Calculated properties

GGA-PBEsol predicts that NbTiO4 (Cmmm) has a longest distance from Ti to its first shell of neighbours of 1.988 Å.
GGA-PBEsol gives ordered Ba0.5Sr0.5ZrO3 (Amm2) (-2.4% axial strain in the [001] direction) a volume of 14.2 Å³ per atom.
revPBE+D3(BJ) gives an isolated sheet of GaS (gallium monosulfide) (-0.8% in-plane uniaxial strain perpendicular to the shortest lattice vector) a lowest optical phonon at the zone centre (negative if imaginary) of 66.20 cm⁻¹.
PET-OMat-S (machine-learned potential) predicts that CuAu-ordered GaSb0.5As0.5 (P-4m2) has a volume of 26.9 Å³ per atom.
HSE06@PBE predicts that ordered In0.5Ga0.5S0.125Se0.875 (P3m1) (under an applied pressure of 2 GPa) has a calculated band gap of 1.15 eV.
PET-OMat-S (machine-learned potential) predicts that ZrW2Mo (P2/m) has a bulk modulus of 212 GPa.
PBE+U predicts that WVRbO6 (Ima2) has a lattice constant a of 7.067 Å, a lattice constant b of 10.36 Å and a lattice constant c of 7.346 Å.
GGA-PBEsol gives CoSb2 (Pa-3) a density of states within about 0.4 eV of the Fermi level of 0.852 states/eV per atom and an energy relative to the Pnnm structure of 145.3 meV/atom.